| crystal | symmetry | case | functional | remark | result |
|---|---|---|---|---|---|
| Al6CdGa3Hg3Ir8Pd3 | Pmm2, orthorhombic | - | r2SCAN, for its lowest face | - | E_surf 0.35 J/m2; work function 4.28 eV |
| Ga2N2Ti3 | P-3m1, trigonal | (0001)-oriented surface | DFT-r2SCAN | - | specific surface energy 1.32 J/m2 |
| Zr8Ge8Sb2AsTe5 | P1 | (001) surface | RPBE | - | E_ad of H using RPBE 0.12 eV; OH adsorption energy (RPBE) 0.19 eV; H adsorption energy minus OH adsorption energy (RPBE) -0.07 eV |
| ordered NiGe0.75Si0.25 | P21/m, monoclinic | (210)-oriented surface, ISPIN = 1 | r2SCAN+rVV10 | - | work function 5.07 eV |
| Re2TiW | Fm-3m, cubic | - | DFT-PBEsol | - | mean atomic volume 14.9 Å3/atom |
| Ag3In13Ni6Zn2 | P3m1, trigonal | (0001)-oriented surface | RPBE | on the first side of (0001), C next to In, H to Ag | RPBE energy of CH4 fragments coadsorbed on neighboring sites 1.17 eV |
| Cu21S42Se2W11 | C2, monoclinic | - | DFT-r2SCAN | - | net spin moment 0.00 μB/atom |
| Mo2TaW2 | I4/mmm, tetragonal | - | DFT-r2SCAN | - | bulk elastic modulus 278 GPa |